Q: What does r2SCAN+rVV10 give for BiCdCl [Cm]?
A: The m*_DOS,h is 2.1 m0, the valence band effective density of states Nv at 300 K is 7.6e+19 per cm³ and the energy separation between the two highest valence bands is 0.41 eV.

Task: estimate the r2SCAN+rVV10 result for CuSO4 (cupric sulfate) [P21/m].
Answer: m*_DOS,h 7.1 m0, valence band effective density of states Nv at 300 K 4.8e+20 per cm³ and energy offset ΔE to the next same-spin valence band 0.00 eV

Task: estimate the r2SCAN+rVV10 result for InICl2 [C2/m].
Answer: m*_DOS,h 3.2 m0, valence band effective density of states Nv at 300 K 1.5e+20 per cm³ and energy separation between the two highest valence bands 0.03 eV

Q: What does r2SCAN+rVV10 give for Y2MoTe3O12 [Pnma]?
A: The m*_DOS,h is 3.7 m0, the valence band effective density of states Nv at 300 K is 1.8e+20 per cm³ and the energy separation between the two highest valence bands is 0.00 eV.

Task: estimate the r2SCAN+rVV10 result for ZrTeSe4 [P2/m].
Answer: m*_DOS,h 0.53 m0, valence band effective density of states Nv at 300 K 9.7e+18 per cm³ and energy separation between the two highest valence bands 0.45 eV

Task: estimate the r2SCAN+rVV10 result for Ga2ZrF6 [C2/m].
Answer: m*_DOS,h 1.8 m0, valence band effective density of states Nv at 300 K 6.2e+19 per cm³ and energy separation between the two highest valence bands 2.51 eV

Q: What does r2SCAN+rVV10 give for BiSe2 [C2/m]?
A: The m*_DOS,h is 1.4 m0, the valence band effective density of states Nv at 300 K is 4.1e+19 per cm³ and the energy separation between the two highest valence bands is 0.42 eV.

Task: estimate the r2SCAN+U+rVV10 result for MoAs2O7 [P21/c].
Answer: m*_DOS,h 5.6 m0, valence band effective density of states Nv at 300 K 3.3e+20 per cm³ and energy separation between the two highest valence bands 0.00 eV

Q: What does r2SCAN+rVV10 give for NbS2Br2 [P-1]?
A: The m*_DOS,h is 5.0 m0, the valence band effective density of states Nv at 300 K is 2.8e+20 per cm³ and the energy separation between the two highest valence bands is 0.74 eV.

Q: What does r2SCAN+rVV10 give for CeSe2S [P21/m]?
A: The m*_DOS,h is 6.9 m0, the valence band effective density of states Nv at 300 K is 4.5e+20 per cm³ and the energy separation between the two highest valence bands is 0.00 eV.

Task: estimate the r2SCAN+rVV10 result for Be2(BO3)(OH)·H2O [P1].
Answer: m*_DOS,h 6.2 m0, valence band effective density of states Nv at 300 K 3.9e+20 per cm³ and energy separation between the two highest valence bands 0.26 eV

Q: What does r2SCAN+U+rVV10 give for BaNiCl5 [Immm]?
A: The m*_DOS,h is 3.5 m0, the valence band effective density of states Nv at 300 K is 1.7e+20 per cm³ and the energy offset ΔE to the next same-spin valence band is 0.04 eV.

Q: What does r2SCAN+U+rVV10 give for FeCl2 (iron dichloride) [C2/m]?
A: The m*_DOS,h is 11 m0, the valence band effective density of states Nv at 300 K is 9.3e+20 per cm³ and the energy offset ΔE to the next same-spin valence band is 0.58 eV.

Q: What does r2SCAN+rVV10 give for Y2OBr3 [C2/m]?
A: The m*_DOS,h is 12 m0 and the valence band effective density of states Nv at 300 K is 1.1e+21 per cm³.

Task: estimate the r2SCAN+rVV10 result for orthorhombic germanium(II) sulfide [Pnma].
Answer: m*_DOS,h 1.2 m0, valence band effective density of states Nv at 300 K 3.4e+19 per cm³ and energy separation between the two highest valence bands 0.56 eV

Task: estimate the r2SCAN+rVV10 result for RbBiSnS3 [P21/m].
Answer: m*_DOS,h 3.3 m0, valence band effective density of states Nv at 300 K 1.5e+20 per cm³ and energy separation between the two highest valence bands 0.23 eV

Task: estimate the r2SCAN+rVV10 result for ZrSnS3 [P21/m].
Answer: m*_DOS,h 0.74 m0, valence band effective density of states Nv at 300 K 1.6e+19 per cm³ and energy separation between the two highest valence bands 0.63 eV

Q: What does r2SCAN+rVV10 give for C8H6Cl2HgN4 [P2/c]?
A: The m*_DOS,h is 6.5 m0, the valence band effective density of states Nv at 300 K is 4.2e+20 per cm³ and the energy separation between the two highest valence bands is 0.00 eV.

Q: What does r2SCAN+rVV10 give for NbSe2IBr [P-1]?
A: The m*_DOS,h is 3.2 m0, the valence band effective density of states Nv at 300 K is 1.5e+20 per cm³ and the energy separation between the two highest valence bands is 0.69 eV.

Task: estimate the r2SCAN+rVV10 result for C7H4AgBrO3 [P21/c].
Answer: m*_DOS,h 12 m0, valence band effective density of states Nv at 300 K 1.1e+21 per cm³ and energy separation between the two highest valence bands 0.00 eV

Q: What does r²SCAN give for Tl2CuCl3F [Cmmm]?
A: The m*_DOS,h is 2.5 m0, the valence band effective density of states Nv at 300 K is 9.8e+19 per cm³ and the energy offset ΔE to the next same-spin valence band is 0.36 eV.

Q: What does r2SCAN+rVV10 give for GeIr2Se5 [P2/m]?
A: The m*_DOS,h is 3.3 m0, the valence band effective density of states Nv at 300 K is 1.5e+20 per cm³ and the energy separation between the two highest valence bands is 0.12 eV.

Q: What does r2SCAN+rVV10 give for NaBiGeS3 [P21/m]?
A: The m*_DOS,h is 1.6 m0, the valence band effective density of states Nv at 300 K is 5.2e+19 per cm³ and the energy separation between the two highest valence bands is 0.51 eV.

Task: estimate the r2SCAN+rVV10 result for In3SiF7 [Cm].
Answer: m*_DOS,h 4.4 m0, valence band effective density of states Nv at 300 K 2.3e+20 per cm³ and energy separation between the two highest valence bands 0.46 eV